ordered Ta₀.₅Nb₀.₅S₂ (No. 194), arsenic substituting for sulfur (next to 3 Ta), 12.5% As-doped / DFT-LDA / electronic DOS in a window of about ±0.4 eV centered on the Fermi energy 0.541 states/eV per atom
InSb3Te6 (R3m) / r2SCAN+D3(BJ) / electronic DOS in a window of about ±0.4 eV centered on the Fermi energy 0.121 states/eV per atom
CSi₂ (No. 164), arsenic substituting for carbon, 1 in every 8 substituted / DFT (PBEsol) / electronic DOS in a window of about ±0.4 eV centered on the Fermi energy 0.226 states/eV per atom
Mg₃Cu₂Ag₃ (No. 21) / DFT-LDA / electronic DOS in a window of about ±0.4 eV centered on the Fermi energy 0.271 states/eV per atom / energy relative to the composition-weighted average of Mg₃Cu₅ and Mg₃Ag₅ in their C222 forms 21.25 meV/atom
TiMoS2Se2 (P3m1) / r2SCAN meta-GGA / electronic DOS in a window of about ±0.4 eV centered on the Fermi energy 0.211 states/eV per atom
MoRu₄ (No. 187), cobalt substituting for ruthenium (site 3 of 5), 4.17% Co-doped / DFT-LDA / electronic DOS in a window of about ±0.4 eV centered on the Fermi energy 0.940 states/eV per atom
NbWS₃Te (No. 156), phosphorus substituting for sulfur (site 2 of 3), 1 in every 12 substituted / DFT (PBE) (remark: doubtful) / electronic DOS in a window of about ±0.4 eV centered on the Fermi energy 0.506 states/eV per atom
HfZrTi₂Si₃Ge (No. 6) / SCAN / electronic DOS in a window of about ±0.4 eV centered on the Fermi energy 0.342 states/eV per atom
ordered Ta₀.₂₅Nb₀.₇₅O₂ (No. 47) / r2SCAN meta-GGA / electronic DOS in a window of about ±0.4 eV centered on the Fermi energy 0.428 states/eV per atom
CaCu5-type YCu₅ (No. 191) / DFT-LDA / electronic DOS in a window of about ±0.4 eV centered on the Fermi energy 0.512 states/eV per atom
CuAu₇ (No. 225), nickel substituting for gold (next to 12 Au), 14.3% Ni-doped / optB88-vdW / electronic DOS in a window of about ±0.4 eV centered on the Fermi energy 0.479 states/eV per atom
AgAu₂ (No. 71), gallium substituting for gold, 25% Ga-doped / PBE+D3(BJ) / electronic DOS in a window of about ±0.4 eV centered on the Fermi energy 0.287 states/eV per atom
CoNi3Si8 (Pmmm) / DFT (PBE) / electronic DOS in a window of about ±0.4 eV centered on the Fermi energy 0.188 states/eV per atom
platinum digermanide (No. 58), neutral vacancy on the platinum sublattice, supercell size: 24 atoms / WC / electronic DOS in a window of about ±0.4 eV centered on the Fermi energy 0.388 states/eV per atom
WTiMoS6 (P3m1), As substituting for S (site 5 of 6), 4.17% As / r2SCAN+D3(BJ) / electronic DOS in a window of about ±0.4 eV centered on the Fermi energy 0.274 states/eV per atom
Pb₂CGe (No. 115) / rSCAN / electronic DOS in a window of about ±0.4 eV centered on the Fermi energy 0.324 states/eV per atom